Calculated properties

compound & space group & theory & m$_e$* [m_0] \\
\hline
GaIrTaLi & F$\bar{4}$3m & DFT-r2SCAN & 0.40 \\
ScNiCsBr$_6$ & P312 & r2SCAN+U+rVV10 & 23.00 \\
LuSCl & Pmmn & r2SCAN+rVV10 & 0.73 \\
Sn4Te3S & Pmn21 & r2SCAN+rVV10 & 0.25 \\
PdCa$_3$Sb$_2$ & Pnma & r2SCAN+rVV10 & 0.61 \\
RaLaCo2O5 & C2/m & r2SCAN+U & 1.80 \\
ZrMn$_2$CaO$_6$ & R3 & r2SCAN+U & 2.10 \\
SrTe$_3$ & P$\bar{4}$2$_1$m & r2SCAN+rVV10 & 0.45 \\
ZnSr$_2$TeO$_6$ & C2/m & DFT-r2SCAN & 0.37 \\
AgYFr$_2$F$_6$ & Fm$\bar{3}$m & DFT-r2SCAN & 0.48 \\
Sc3(SeO3)4F & P63 & DFT-r2SCAN & 10.00 \\
ZrAgKSe$_3$ & Cmcm & r2SCAN+rVV10 & 0.71 \\